| compound | symmetry | case | method | phonon-limited resistivity at 77 K from the Ziman formula (r2SCAN, including any spin-orbit correction) [μΩ cm] |
|---|---|---|---|---|
| intermetallic BaZnSn3 | I4mm, #107 | - | the Boltzmann equation for a metal (r2SCAN, scaled by Ziman's formula, with PBEsol's spin-orbit correction) | 5.16 |
| calcium palladium platinum phosphide Ca4Pd5PtP6 | Immm, #71 | - | the Boltzmann equation for a metal (r2SCAN, scaled by Ziman's formula, with PBEsol's spin-orbit correction) | 10.02 |
| lanthanum iridium germanide La4Ir3Ge | Pmm2, #25 | - | the Boltzmann equation for a metal (r2SCAN, scaled by Ziman's formula, with PBEsol's spin-orbit correction) | 15.95 |
| scandium hafnium nitride ScHf2N2 | Immm, #71 | - | the Boltzmann equation for a metal (r2SCAN, scaled by Ziman's formula, with PBEsol's spin-orbit correction) | 4.06 |
| CaAu2Si2 | I4/mmm | - | the Boltzmann equation for a metal (r2SCAN, scaled by Ziman's formula, with PBEsol's spin-orbit correction) | 2.69 |
| A15 Zr3Au | - | - | the Boltzmann equation for a metal (r2SCAN, scaled by Ziman's formula, with PBEsol's spin-orbit correction) | 8.85 |
| titanium tin carbide MAX phase | P63/mmc, #194 | spin-orbit: if heavy | the Boltzmann equation for a metal (r2SCAN, scaled by Ziman's formula, with PBEsol's spin-orbit correction) | 1.43 |
| Zr5Sb3O | P63/mcm, #193 | - | the Boltzmann equation for a metal (r2SCAN, scaled by Ziman's formula, with PBEsol's spin-orbit correction) | 20.43 |
| Sc3HfN4 | Cmmm | - | the Boltzmann equation for a metal (r2SCAN, scaled by Ziman's formula, with PBEsol's spin-orbit correction) | 0.43 |
| titanium tantalum carbide Ti3Ta2C4 | P-3m1, #164 | spin-orbit: if heavy | the Boltzmann equation for a metal (r2SCAN, scaled by Ziman's formula, with PBEsol's spin-orbit correction) | 1.46 |
| intermetallic SrPd2Au4 | I4/mmm, #139 | - | the Boltzmann equation for a metal (r2SCAN, scaled by Ziman's formula, with PBEsol's spin-orbit correction) | 3.40 |
| intermetallic AcPtAl3 | I4mm, #107 | - | the Boltzmann equation for a metal (r2SCAN, scaled by Ziman's formula, with PBEsol's spin-orbit correction) | 4.17 |
| intermetallic LiPdBi2 | P-3m1, #164 | - | the Boltzmann equation for a metal (r2SCAN, scaled by Ziman's formula, with PBEsol's spin-orbit correction) | 5.08 |
| ScSn2 | Cmcm | - | the Boltzmann equation for a metal (r2SCAN, scaled by Ziman's formula, with PBEsol's spin-orbit correction) | 3.69 |
| tantalum nitride Ta5N6 | P63/mcm, #193 | - | the Boltzmann equation for a metal (r2SCAN, scaled by Ziman's formula, with PBEsol's spin-orbit correction) | 23.32 |
| sodium tantalum boride NaTaB4 | P6/mmm, #191 | - | the Boltzmann equation for a metal (r2SCAN, scaled by Ziman's formula, with PBEsol's spin-orbit correction) | 0.52 |